crystal & symmetry & system & functional & remark & result \\
\hline
CuPd(HCO3)(NO3)3 & P21 & (010) surface & r²SCAN+U+rVV10 & perhaps lowered by a distortion & surface energy 0.4 J/m2 \\
HfNi4Si2 & P42/mnm & (211) surface, no spin & r²SCAN & - & surface energy 2.1 J/m2 \\
W$_{4}$Al & I4/m & - & r²SCAN & - & net moment 0.0 μB/atom \\
MgPt$_{2}$Al$_{2}$ & I4/mmm & - & PBEsol & - & bulk modulus 124 GPa \\
AlRh$_{2}$S$_{4}$ & C2/m & (100) surface & the study of adsorption in HSE06+D4 (starting from r²SCAN+rVV10's structures) & - & adsorption energy of H by HSE06+D4 -0.99 eV; adsorption energy of S by HSE06+D4 -0.96 eV; adsorption energy of H less that of S by HSE06+D4 -0.03 eV \\
KBa$_{15}$Sr$_{7}$GdAs$_{16}$ & P1 & (01$\bar{1}$) surface & r²SCAN & perhaps lowered by a distortion & surface energy 0.5 J/m2 \\
Ti4Pt4AlGe3 & P-43m & - & r²SCAN & with most of the surface rearranged & mean surface energy of the equilibrium shape 1.79 J/m²; share of the equilibrium shape on its main form of face 51 %; flatness of the equilibrium shape 1; elongation of the equilibrium shape 1; sphericity of the equilibrium shape 0.96; formation energy of a 5 nm particle -0.696 eV per atom \\
Zr₄MoRuC₂N₂ & Pmma & - & r²SCAN & - & volume 13 Å³/atom \\